First-principles data

Pd2Al3Sn [Pn-3m]
functional: MS2
remark: doubtful: it includes the strain energy of another functional's geometry
energy of mixing from PdAl2 and PdSn2 in the Fm-3m structure: 4.272 meV/atom